When the Zr_Hf–Ti_Hf center in monoclinic hafnium(IV) oxide (P2₁/c) (charge -1, spin 1/2, about C1 symmetry, nucleus: O with 1 Ti at 2.03 Å, 1 Zr at 2.03 Å and 1 Hf at 2.09 Å, 2.03 Å from the atom with the most spin) is calculated with r²SCAN on HSE06 geometries (remark: in a test radical the isotropic part was over 25% off the all-electron value), the ¹⁷O isotropic hyperfine coupling constant is 2.64 MHz and the anisotropic ¹⁷O hyperfine coupling constant b (A∥ = a + 2b) is -1.61 MHz.

When AlCl adsorbed on Al-terminated NiAl(100) is calculated with detailed balance with unit sticking on optB88-vdW//rev-vdW-DF2 (remark: the same calculation in rev-vdW-DF2 missed its lab check on binding energies), the base-10 logarithm of the desorption rate constant in s⁻¹ at 200 °C is -11.4, the base-10 logarithm of the desorption rate constant in s⁻¹ at 300 °C is -6.7 and the base-10 logarithm of the desorption rate constant in s⁻¹ at 400 °C is -3.4.

When the Niᵢ–B_Si center in elemental silicon-I (charge 0, spin 1/2, about Cs symmetry, nucleus: B with 4 Si at 2.07 to 2.17 Å and 1 Ni at 2.10 Å, part of the defect, 2.1 Å from the atom with the most spin) is calculated with PBEsol on HSE06 geometries (remark: another electronic state than HSE06's; the sign means little, as η is near 1), the nuclear quadrupole coupling constant of ¹¹B is -0.36 MHz.

We ran GGA-PBEsol on a single Co adatom on Au(111) under 3% of biaxial tension (remark: the same calculation in r2SCAN+rVV10 missed its lab check on metal adatoms) and found that its E_b of the adatom relative to the free atom (negative = bound) is -3.448 eV.

When the Zr_Ga–Li_Ga center in β-gallium sesquioxide (C2/m) (charge 0, spin 1/2, on the Ga site with 4 O at a mean 1.84 Å and the Ga site with 6 O at a mean 2.00 Å, about C1 symmetry, nucleus: Zr with 6 O at 1.92 to 2.29 Å, part of the defect, 4.48 Å from the atom with the most spin) is calculated with HSE, the quadrupolar coupling constant of ⁹¹Zr is -52.0 MHz, the quadrupole asymmetry parameter is 0.85 and the net spin within the atom's Voronoi cell is 0.000 electrons.

When the point defect Co_Si in 3C-carborundum (3C polytype, charge 0, spin 1/2, about Cs symmetry, nucleus: C with 3 Si at 1.87 to 1.90 Å and 1 Co at 1.93 Å, 1.93 Å from the atom with the most spin, mean of 2 alike) is calculated with HSE, the smallest-magnitude principal component of the carbon-13 HFC tensor is -23.9 MHz, the intermediate-magnitude principal value of the ¹³C hyperfine tensor is -31.6 MHz, the largest-magnitude principal value of the ¹³C hyperfine tensor is -73.4 MHz and the part of the ¹³C hyperfine constant a_iso due to core-electron spin polarization is 19.4 MHz.

When Sn4 cluster adsorbed on clean RuAl(110) (unreacted with the surface) is calculated with GGA-PBEsol (remark: the same calculation in r2SCAN+rVV10 missed its lab check), the E(heaped or upright) − E(flat-lying) is 1.44 eV.

When an extra Au atom in amorphous Ir45Ta55 (relaxed from the largest voids, mean over sites) is calculated with r²SCAN (remark: not checked against measurements; a learned potential made the glass), the incorporation energy with respect to bulk Au is 0.72 eV and the solution energy at the saddle point of the lowest-barrier hop, relative to bulk Au is 2.47 eV.

We ran HSE on the point defect Er_Ta in LiNbO3-type lithium metatantalate (remark: a charge may not be stable; the host's gap is unsure; 4f levels left out) and found that its ε(+4/+3) − E_v is 0.23 eV and its E_c − ε(+4/+3) is 5.20 eV.

When a surface Mo atom (bonded to 10 Mo, and to O of the adsorbate; 0.2 Å above the adsorbate-free surface's top heavy atom; one of 3 alike) beside intact adsorbed Hf(OtBu)4 on uncovered (110) face of molybdenum (θ = 0.65 nm⁻²) is calculated with RPBE ΔSCF on r²SCAN+rVV10 geometries (remark: its lab check passed, but had no case like this), the Mo 3d5/2 binding energy (referenced to the Fermi level, calibrated to one measured line) is 227.92 eV and the XPS chemical shift of Mo 3d5/2 from the substrate component is 0.02 eV.

When a dopant–vacancy pair (Fe on Ti, vacancy on O) at the 180° domain wall parallel to (110) in tetragonal PbTiO₃ (a and b constrained to the SrTiO₃ lattice, +1 charge state, sites at (0.5, 0.5, 0.5) and (0.5, 0.5, 0) in units of the non-polar reference cell, wall area per defect 91 Å²) is calculated with PBEsol on r²SCAN+rVV10 geometries (remark: not checked against measurements; the wall slides freely from some places; uncorrected for its images' field, which can attract the wall), the overall energy barrier for the domain wall to pass the defect, easier direction is 0.499 eV and the highest overall energy barrier for domain-wall motion past the defect in the harder direction is 0.773 eV.

We ran PBEsol + Kubo-Greenwood on a random distribution of Sb on the Al sublattice of Al (aluminium) (Fm3̄m) (12.0 defects per 100 lattice sites, static lattice, directionally averaged) (remark: a cell changed shape, which a film might not allow) and found that its residual (zero-temperature) resistivity is 10.2 μΩ-cm and its concentration-normalised residual resistivity of the defects is 0.85 μΩ cm per % of sites.

We ran HISS on a Si dangling bond (backed by three Si, a centre of the Pb family) near the interface of SiO2 on Si(001) (0.9 Å into the Si from interface 1, total charge 0, reaction: Si• + H2 → Si-H + H) (remark: one path at one site in one model; the released atom ends up bonded, not free; the same calculation in HSE06 missed its lab check) and found that its energy of the reaction-path starting point relative to the neutral dangling bond and H₂ at infinite separation is 0.16 eV and its transition-state energy relative to the isolated neutral dangling bond and gas-phase H₂ is 0.82 eV.

When the reaction HCOOH* → COOH* + H* on Ru(10-15) precovered with 1.2 chd per nm² (1.69 nm² cell, chd: 1,3-cyclohexadiene) is calculated with r²SCAN+rVV10//rev-vdW-DF2 (remark: the same calculation in rev-vdW-DF2 missed its lab check on clean surfaces' barriers; the saddle is mainly another motion than the bond's breaking), the forward activation barrier from the adsorbed reactant is 0.20 eV and the reverse activation barrier from the separately adsorbed products is 0.91 eV.

We ran B3LYP-D4/C-PCM with 12 explicit outer waters on [Cu(C₅H₇O₂)₂]⁻(aq) (trigonal planar, singlet, ligand bound by 1 C and 2 carbonyl O; ligand, in any protonation state: acetylacetonate) and found that its mean d(Cu–O_CO) is 2.019 angstrom, its average Cu–C bond distance to the ligand is 2.049 angstrom, its number of H-bonds donated by the solute to the outer waters is 0.00 and its total number of HBs accepted from the outer solvating waters is 8.

When C occupying Si sites at the coincidence-lattice interface of tetragonal WSi₂(110) against Ta-terminated TaN(0001) (WC structure) (0.71 nm² of interface per solute atom, surface cell ratio 4:9, relative rotation 0.2°, residual TaN strain 3.1% / 2.3%) is calculated with GGA-PBEsol (remark: the same calculation in r2SCAN missed its lab check; an idealized interface, with no sites tried inside the TaN; the conductor would break within itself first), the solute-induced change in the work of separation per solute atom in the Rice-Wang model, solute on the TaN side after fracture (negative = embrittling) is -0.27 eV.

We ran r²SCAN on the Pd3Si-terminated Fe2P-type Pd2Si(0001) / 7.4 O atoms per nm² / Pd3Si2-terminated Fe2P-type Pd2Si(0001) junction (aligned leads with parallel close-packed rows, layers given bottom to top) (remark: this method missed its lab check; an idealized interface; the parted faces rebuild; a lower structure may exist) and found that its W_sep (weakest cleavage plane) is 1.99 J m⁻².

When the Si_Al–La_Al center in sapphire (aluminum(III) oxide) (charge 0, spin 1/2, about C1 symmetry, nucleus: O with 1 Si at 1.71 Å, 2 Al at 1.83 to 1.93 Å and 1 La at 2.55 Å, 1.71 Å from the atom with the most spin) is calculated with HSE (remark: this charge is never the stable one; the sign means little, as η is near 1), the C_Q(¹⁷O) is -3.60 MHz and the quadrupole asymmetry parameter is 0.99.

We ran HSE06 on r²SCAN geometries on a Ga atom (bonded to 5 O; 3.86 Å from the defect) at an O vacancy holding two H (charge 0; as two H on metals; the missing O was bonded to 3 Ga; nearest metals Ga at 1.9 Å, Ga at 1.9 Å, Ga at 2.1 Å, Ga at 3.1 Å and Ga at 3.6 Å) in amorphous In-Ga oxide (In:Ga = 1:5) (remark: such values missed their lab check; a learned potential made the glass) and found that its gallium-71 quadrupolar coupling C_Q is -16.9 MHz.

We ran rev-vdW-DF2 on the band of the rock of CH3 bonded to N (the 2nd highest in wavenumber of 3 such; 3 modes per cell) at the reacting site after the step N-H* + Hf(NMe2)4 → N-Hf(NMe2)3* + HNMe2 on AlN(101̄0) with NH₂ and H coadsorbed one per site on all first-layer Al and N atoms respectively (cell area 0.9 nm²) (remark: the product may have lower forms) and found that its harmonic vibrational frequency (intensity-weighted average) is 1118 cm-1.

When Al(CH₃)₂Cl_ad on the Al₃Sc(111) facet terminated by both Al and Sc and already bearing CH₃ at a surface density of 8.6 nm⁻² (surface cell area 1.16 nm²) is calculated with RPBE//rev-vdW-DF2 (remark: the same calculation in rev-vdW-DF2 missed its lab check on clean surfaces), the ΔE_ads (negative for stable adsorption) is 0.20 eV.

When a reaction intermediate of Ti(CH₃)Cl₃ + AlI₃ → Ti(CH₃)Cl₂I + AlClI₂ (ligand exchange, gas phase) (on the singlet surface, new bonds made with the old ones still present) is calculated with ωB97X-D3(BJ), the d(Al–Cl) for the bond formed by the reaction is 2.21 angstrom and the Al-Cl Mayer bond order (bond formed by the reaction) is 0.78.

We ran r²SCAN+rVV10 on fluorinated MgO(111) with a bridging-F density of 13.1 nm⁻² and a HF coverage of 4.4 nm⁻² (0.92 nm² surface cell) (remark: a rebuilt layer, which a real surface needn't reach) and found that its mean Bader charge before the modification, lifted surface Mg bonded to 1 F of the added atoms is 1.76 e, its mean net Bader charge after modification, lifted surface Mg atoms bonded to 1 added F atoms is 1.79 e, its mean length of the intact back bonds to F, O before the modification (lifted surface Mg bonded to 1 F of the added atoms) is 1.998 Å and its mean length of the intact back bonds to F, O after the modification (lifted surface Mg bonded to 1 F of the added atoms) is 1.998 Å.

We ran ωB97M-V/SMD//B3LYP-D4 on the aqueous reaction HfF₃-NHHf(OH)₃ + F⁻ (Hf–N cleavage, cluster model of an oxidized Hf nitride surface) (1 M etchant, 3 more waters treated explicitly, bond from the metal to the incoming group forms first) (remark: this method missed its lab check; the metal has fewer neighbors than in many solids, so may react far more easily than its film; the metal may hold too few waters; ωB97M-V's barriers on metals are below measured ones; forms with a further bridge, which can be much lower, were left out) and found that its free energy of activation ΔG_act (25 °C, max. rise from reactants or any prior minimum) is 97.0 kJ mol⁻¹ and its log10 of the pseudo-first-order Eyring rate constant per bond in s⁻¹ at 25 °C and 1 mol/L etchant is -4.2.